When hexagonal TiAu<sub>2</sub> (P6/mmm) is calculated with GGA-PBEsol, the formation energy per atom is -0.3 eV per atom. When monoclinic AgHgInTe<sub>3</sub> (Cc) is calculated with r²SCAN, the formation energy per atom is -0.3 eV per atom. When tetragonal Au<sub>7</sub>Al (I4/mmm) is calculated with OFR2 (remark: doubtful: it includes the strain energy of another functional's geometry), the formation energy per atom is -0.1 eV per atom. We ran HSE on triclinic AgBiS (P1) (remark: doubtful: it includes the strain energy of another functional's geometry) and found that its formation energy per atom is -0.1 eV per atom. We ran HSE on Sc2NaAgTe4 (Ima2) and found that its formation energy per atom is -1.1 eV per atom. When orthorhombic RuRhNiCu (Cmm2) is calculated with GGA-PBEsol, the formation energy per atom is 0.3 eV per atom. We ran GGA-PBEsol on tetragonal AgCuMgSiSe<sub>4</sub> (I-4) and found that its formation energy per atom is -0.5 eV per atom. When tetragonal Ba<sub>2</sub>SrTlO (P4/mmm) is calculated with r²SCAN, the formation energy per atom is -1.4 eV per atom. We ran PET-MAD-S 1.6 (machine-learned potential) on ScTa2Ga4 (I4/mmm) and found that its formation energy per atom is -0.5 eV per atom. We ran HSE on rhombohedral CaAu<sub>4</sub>As<sub>2</sub> (R-3m) (remark: doubtful: it includes the strain energy of another functional's geometry) and found that its formation energy per atom is -0.3 eV per atom. We ran GGA-PBEsol on tetragonal WAu<sub>8</sub> (I4/mmm) and found that its formation energy per atom is 0.2 eV per atom. We ran RPA@PBEsol on RuCo4Si5 (Cmmm) (remark: doubtful: it includes the strain energy of another functional's geometry) and found that its formation energy per atom is -0.3 eV per atom. When trigonal HgZn<sub>5</sub>Se<sub>2</sub>Te<sub>4</sub> (P3m1) is calculated with r²SCAN, the formation energy per atom is -0.5 eV per atom. We ran GGA-PBEsol on orthorhombic Au<sub>6</sub>In<sub>2</sub>SnSb (Pmm2) and found that its formation energy per atom is 0.0 eV per atom. When orthorhombic MgAlNO (Pmc2<sub>1</sub>) is calculated with LAK (remark: doubtful: it includes the strain energy of another functional's geometry), the formation energy per atom is -2.2 eV per atom. We ran PET-OMat-S (machine-learned potential) on Mn2Au4Ag3 (C2/m) and found that its formation energy per atom is -0.1 eV per atom.